polar orthorhombic (Pca21) Hf0.5Zr0.5O2 with Er on 6.25% of the cation sites and compensating vacancies on 1.56% of the O sites ((001) film at -2% biaxial strain, one quasi-random Hf15Zr15Er2O63 cell, uniform polarization reversal with oxygen crossing the cation planes, through Pbcm) was studied in PBEsol (remark: not checked against measurements), where its switching barrier equals 133.0 meV per formula unit, its energy of the reversed state relative to the start, with the dopants left in place equals 2.4 meV per formula unit and its spontaneous polarization (half the charge switched along c) equals 65.9 μC/cm².
Within r2SCAN+rVV10, a freestanding (0001)-oriented α-Al2O3 (corundum structure, R-3c) film 7 cation layers thick (subsurface-doped with 1 La for Al per 78 Å² cell (second cation layer), 2×2, clean, cell for indices 4.8 × 4.8 × 13.0 Å) (remark: this method missed its lab check) is found to have a segregation energy from the film's middle (negative if favorable) of -1.540 eV per La.
Within r2SCAN, As at the Σ19 (116)[1-10] symmetric tilt grain boundary in bcc Mo (substituting on the most compressed Mo site, one solute atom per 0.61 nm²) (remark: this method missed its lab check) is found to have a segregation energy from a substitutional site in bulk Mo (negative if bound) of -1.87 eV.
the gas-phase reaction Ti(NH2)2Br2 + NH3 → Ti(NH2)3Br + HBr was studied in r2SCAN-D4//ωB97X-D3(BJ) (remark: the same calculation in ωB97M-V missed its lab check on transition metals' reaction enthalpies), where its reaction enthalpy at 298 K equals 82.1 kJ/mol.
a 6-atom Sb cluster on Ir(111) (unreacted with the surface) was studied in RPBE (remark: the same calculation in r2SCAN+rVV10 missed its lab check; a larger cell may hold a lower, longer shape), where its energy of the heaped or upright form less the flat-lying form equals 2.72 eV.
subsurface interstitial Cl under the Al-terminated θ-CuAl2(001) surface (1.4 Cl atoms/nm², most stable site 2.15 to 5 Å deep) was studied in r2SCAN+rVV10 on rescaled rev-vdW-DF2 geometries (remark: the same calculation in rev-vdW-DF2 missed its lab check on pure metals; metastable, as a structure with a displaced host atom lies lower), where its absorption energy (Cl taken from gaseous HCl minus ½ H2, negative if exothermic) equals 2.70 eV and its energy relative to Cl on the surface equals 4.30 eV.
Within harmonic transition-state theory on rev-vdW-DF2, the reaction H2* → 2 H* on Al-terminated Al3Ti(110) precovered with 21.4 H per nm² (lateral cell area: 1.4 nm²) (remark: this method missed its lab check on clean surfaces' barriers; the surface itself rearranges; the barrier may be too high, as the path starts above the reactants' lowest state; the layer rearranges into a higher form than its reference, and a lower one may exist; DFT didn't follow the whole path) is found to have a log10 of the backward rate constant in s⁻¹ (300 °C, per site at unit coverages) of 2.9.
Within r2SCAN molecular dynamics, one impact of a neutral 25 eV Ar atom on fluorinated m-HfO2(-111) slab with F coverage of 18.3 nm⁻² (incident at 30° from the normal, on a line that passes 1.02 Å from F 1.2 Å above the top and 1.97 Å from F 1.0 Å above the top, slab at 0 K) (remark: not checked against measurements; one trajectory, not a mean) is found to have a number of the slab's bonds left broken of 0.00.
An O atom (bonded to 2 In, 1 Ga and 1 Zn; 2.81 Å from the defect) at an O vacancy holding one H (charge +1; as H on metal; the missing O was bonded to 2 Ga and 1 Zn; nearest metals Ga at 1.9 Å, Ga at 1.9 Å, Zn at 2.3 Å, Zn at 3.6 Å and Zn at 3.7 Å) in In-Ga-Zn oxide (amorphous, 1:4:1 metal atomic ratio) was studied in r2SCAN (remark: such values missed their lab check; a learned potential made the glass), where its quadrupole coupling C_Q of ¹⁷O equals 2.64 MHz and its field-gradient asymmetry η equals 0.51.
Fe on Si's site in zinc-blende SiGe (space group F-43m) (an ordered alloy, charge 0, spin 2, about C3v symmetry, nucleus: Si with 4 Ge at 2.40 to 2.42 Å, 3.88 Å from the atom with the most spin, mean of 3 alike) was studied in PBEsol on HSE06 geometries (remark: not a gapped ground state in this method), where its net spin on the atom (in its Voronoi cell) equals 0.015 electrons.
Within RPBE-D3//r2SCAN+rVV10, Pt(MeCp)Me3 adsorbed on fluorinated rutile TiO2(110), with 5.2 terminal F and 5.2 bridging F per nm² (molecular adsorbate, areal density 0.87 nm⁻²) (remark: not checked against measurements; its spin isn't that in which it was relaxed; the gap nearly closes, so it's sensitive to the cell and method; depends on the slab's thickness; the surface is metastable, as it has a lower form) is found to have an adsorption energy (negative if bound) of -0.89 eV.
Within r2SCAN, Pb at the Cu(111)/TiN(111) coincidence interface with N-terminated TiN (most compressed Cu site substituted (one solute per 0.66 nm²), 4:3 commensurate cells, misorientation 30°, TiN strains -2.4% and -2.4%) (remark: not checked against measurements; an idealized interface, with no sites tried inside the TiN) is found to have a segregation energy from a substitutional site in bulk Cu (negative if bound) of 0.68 eV.
A C atom (bonded to 3 H and C) of intact adsorbed EtSH on clean wurtzite ZnO(10-10) (coverage 0.75 × 10¹⁴ cm⁻²) was studied in HSE06 ΔSCF on r2SCAN+rVV10 geometries (remark: its lab check passed, but had no case like this; at best metastable, as a reacted form is lower), where its core-level C 1s binding energy (from the vacuum level of the adsorbate-free surface, calibrated to one measured line) equals 290.79 eV.
Within LAK on r2SCAN geometries, an In atom (bonded to 6 O; to 5 O without the defect; 3.67 Å from the defect) at an O vacancy holding two H (charge 0; as two H on metals; the missing O was bonded to 1 In, 1 Ga and 2 Zn; nearest metals Ga at 1.6 Å, Zn at 1.9 Å, In at 2.5 Å, Zn at 2.7 Å and Zn at 3.4 Å) in In-Ga-Zn oxide (amorphous, 4:2:3 metal atomic ratio) (remark: such values missed their lab check, which had only other elements; a learned potential made the glass) is found to have a quadrupole coupling C_Q of ¹¹⁵In of 352 MHz.
Ca on Al's site next to a vacancy of N in wurtzite AlN (space group P63mc) (charge -1, spin 1/2, about C1 symmetry, nucleus: N with 4 Al at 1.88 Å, 1.88 Å from the atom with the most spin) was studied in HSE06, where its isotropic ¹⁴N hyperfine coupling a equals 16.2 MHz, its axial ¹⁴N hyperfine coupling b (A∥ = a + 2b) equals 1.70 MHz, its quadrupole coupling eQVzz/h of ¹⁴N equals -0.15 MHz, its field-gradient asymmetry η equals 0.40, its net spin on the atom (in its Voronoi cell) equals 0.037 electrons and its net s spin on the atom (in its PAW sphere) equals 0.005 electrons.
Within binary-encounter-Bethe (BEB) theory on G0W0 levels//ωB97X-D3(BJ), gaseous ZrCl3(OEt) (name: trichloro(ethoxo)zirconium) (remark: not checked against measurements) is found to have a peak total electron-impact ionization cross section of 21.6 Å² and an electron energy at the peak of the ionization cross section of 74 eV.
An O atom (bonded to 2 Ga and 2 Zn; to 2 Ga and 1 Zn without the defect; 3.06 Å from the defect) at interstitial H (charge +1; as a hydroxyl; nearest metals Ga at 2.4 Å, Zn at 2.7 Å, Ga at 2.8 Å, Zn at 2.8 Å and Ga at 3.4 Å) in Ga-Zn-O in the amorphous phase (Ga:Zn at. ratio 1:1) was studied in r2SCAN (remark: such values missed their lab check; a learned potential made the glass), where its quadrupole coupling C_Q of ¹⁷O equals 2.27 MHz and its field-gradient asymmetry η equals 0.76.
The etch step (*Si)SiF3 + F2(g) → *SiF + SiF4(g) (F2 breaking the last Si-Si back bond; once the site has reacted with 2 F2) on Si(110) with a monolayer of F (one on each outermost Si atom) (1.25 nm² slab model) was studied in r2SCAN+rVV10 (remark: may include the relief of strain in an etched pit), where its change in the cell's outward dipole (after the step, with any gaseous product gone, from the surface before the step) equals -0.02 e Å.
the aqueous conversion of [Ru(C5H7O2)(OH)3(H2O)] (octahedral, triplet, ligand bound by 2 carbonyl O) to [Ru(C5H7O2)(OH)3(H2O)] (octahedral, singlet, ligand bound by 2 carbonyl O) (ligand, in any protonation state: acetylacetonate) was studied in PBE0-D3(BJ)/SMD//B3LYP-D4 with no outer waters (remark: not checked against measurements), where its standard Gibbs energy change at 25 °C equals 31.2 kJ/mol.
a wurtzite AlN(0001) film sandwiched between Ti-terminated TiN(111) electrodes under short-circuit conditions (8 cation planes thick, rock-salt TiN strained to fit the film, abrupt single-domain model, with 1/3 N added for each outermost cation at its top interface, polarized toward the top interface) was studied in PBEsol with a finer k-mesh on r2SCAN+rVV10 geometries (remark: the same calculation in HSE06 missed its lab check), where its electron barrier (interface that the polarization points away from) equals 1.81 eV, its electron barrier (interface that the polarization points toward) equals 2.62 eV, its hole barrier (interface that the polarization points away from) equals 2.44 eV and its hole barrier (interface that the polarization points toward) equals 1.63 eV.
An O atom (bonded to 1 Ga and 2 Zn; 2.51 Å from the defect) at an O vacancy (charge +2; the missing O was bonded to 1 Ga and 3 Zn; nearest metals Zn at 2.0 Å, Zn at 2.4 Å, Zn at 2.6 Å, Ga at 2.6 Å and Zn at 3.0 Å) in Ga-Zn-O in the amorphous phase (Ga:Zn at. ratio 1:5) was studied in LAK on r2SCAN geometries (remark: such values missed their lab check; a learned potential made the glass), where its quadrupole coupling C_Q of ¹⁷O equals 3.15 MHz.
Within PBEsol, the band of the antisymmetric N-H stretch of weakly hydrogen-bonded NH2 bonded to Si (3 modes per cell) at the reacting site before the step N-H* + Si(nPr)(OMe)3 → N-Si(nPr)(OMe)2* + MeOH on (0001) surface of β-Si3N4 bearing 6.0 NH2 and 6.0 NH per square nanometer (A_cell = 1.5 nm²) (remark: not checked against measurements; rough, from few k-points) is found to have an infrared intensity (per cell, summed over both in-plane directions) of 110 km/mol.
Within RPBE on r2SCAN geometries, Mg substituted at the Hf position in non-crystalline Hf41Si11N48 (average over sites) (remark: not checked against measurements; a learned potential made the glass; sites were chosen for an easy hop of the host's atom) is found to have a binding energy to a neighbouring Hf vacancy (positive if they attract) of -0.34 eV, a barrier to hop into a neighbouring Hf vacancy of 0.47 eV and an activation energy of the vacancy hop relative to Hf's own (barrier difference less binding) of -1.01 eV.
Within r2SCAN + transition-state theory with a kT/h prefactor, an O vacancy near the interface of HfO2/SiO2 on Si(110) (0.9 Å into the amorphous HfO2 from interface 2, the first interface of SiO2 with HfO2, total charge +1, reaction: H in the O vacancy → the vacancy + H on a nearby anion) (remark: one path at one site in one model; the products have a lower arrangement; not checked against measurements) is found to have a log10 of the zero-point-corrected reverse rate per second (at 125 °C) of -1.4 and a log10 of the zero-point-corrected reverse rate per second (at 400 °C) of 4.7.
Si3Ge (P-4m2) with Al on 0.521% of the Si sites (1.9×10²⁰ cm⁻³) (ordered alloy, periodic array of neutral dopants, site beside 2 Si and 2 Ge, at the undoped r2SCAN lattice, site symmetry mm2, no spin-orbit coupling) was studied in r2SCAN (remark: the same calculation in HSE06 missed its lab check; another form is close in energy, and other methods may prefer it), where its theoretical change in the band gap (undoped host with as many holes in jellium) equals 0.004 eV, its optical effective mass (undoped host with as many holes in jellium) equals 0.315 m_e and its unscreened plasma energy (undoped host with as many holes in jellium) equals 0.908 eV.
A neutral Mg atom on Ga's site in bare GaAs(110) surface (lateral cell area of 1.35 nm²) was studied in RPBE//r2SCAN+rVV10 (remark: r2SCAN+rVV10 missed its lab check), where its segregation energy from the sixth atomic layer to the top atomic layer (negative if favourable) equals -0.06 eV, its segregation energy from the sixth atomic layer to the second atomic layer (negative if favourable) equals -0.18 eV, its segregation energy from the sixth atomic layer to the third atomic layer (negative if favourable) equals 0.02 eV and its segregation energy from the sixth atomic layer to the fourth atomic layer (negative if favourable) equals -0.01 eV.
An O atom (neighbours Ga at 1.82 Å (which has 4 O), Zn at 1.95 Å (4 O), Ga at 1.98 Å (5 O)) in In-Ga-Zn oxide (amorphous, 3:2:1 metal atomic ratio) (pristine structure from quench run 6) was studied in r2SCAN ΔSCF (remark: not checked against measurements; a learned potential made the glass), where its core-level O 1s binding-energy shift (relative to its element's mean in the defect-free film) equals 0.18 eV.
Within rev-vdW-DF2, the band of the bend of OH bonded to two Zn (mixed with the bend of OH bonded to Ga; the higher in wavenumber of 2 such; one mode per cell) at the reacting site before the step O-H* + O-SiH2(NEt2)* → (O)2SiH2* + HNEt2 (earlier: SiH2(NEt2)2 binds at O-H and loses NEt2 as HNEt2) on a-InGaZnO4 with 6.9 surface OH sites per nm² (A_cell = 1.2 nm²) (remark: such values missed their lab check in r2SCAN+rVV10; one small patch, and a learned potential made the glass) is found to have a harmonic wavenumber of 911 cm-1.
Within r2SCAN ΔSCF on r2SCAN+rVV10 geometries, an N atom (in C9H24HfN3; bonded to 2 C and Hf; one of 2 alike) of the adsorbed product of the step O-H* + Hf(NEtMe)4 → O-Hf(NEtMe)3* + HNEtMe on hydroxylated m-ZrO2(-111) with 2.3 terminal OH, 2.3 bridging OH and 2.3 H2O per nm² (coverage 0.75 × 10¹⁴ cm⁻²) (remark: not checked against measurements; the product may have lower forms) is found to have a core-level N 1s binding-energy shift (relative to N bonded to 2 C and Hf in gaseous Hf(NEtMe)4) of -0.75 eV, an initial-state part of the N 1s shift (relative to N bonded to 2 C and Hf in gaseous Hf(NEtMe)4) of 0.09 eV and a final-state (screening) part of the N 1s shift (relative to N bonded to 2 C and Hf in gaseous Hf(NEtMe)4) of -0.84 eV.
a free-standing (100) film of 6 cation layers cut from polar orthorhombic (Pca21) Hf0.5Zr0.5O2 (polar axis c, Hf and Zr in alternate planes, with 2 × (O added as a peroxide) on each face per 26 Å² cell) was studied in PBEsol on r2SCAN+rVV10 geometries (remark: not checked against measurements; the bare film is only metastable), where its energy change from the bare film (per O added as a peroxide, taking up O2, negative if favorable) equals 0.234 eV.
an additional N atom in a-Ru80P20 (individual cell, minimum-energy site, local environment: Ru at 1.94, 1.97, 2.00, 2.02 Å) was studied in r2SCAN (remark: a learned potential made the glass), where its Bader charge of N equals -0.96 e, its rough partial volume of N equals 6.7 Å³ and its largest displacement of a host atom (one of Ru) equals 0.44 Å.
GaAlAs2 (space group P-4m2) with 6.25% of the As atoms replaced by O (1.4×10²¹ cm⁻³) (ordered alloy, periodic array of neutral dopants, at the undoped r2SCAN lattice, site symmetry mm2, no spin-orbit coupling) was studied in TASK on r2SCAN geometries (remark: not checked against measurements; another form is close in energy, and other methods may prefer it), where its energy of the conduction valley at Γ relative to the band edge (undoped host) equals 0.159 eV and its energy of the conduction valley at 0.94 of the way from Γ to M relative to the band edge (undoped host) equals 0.352 eV.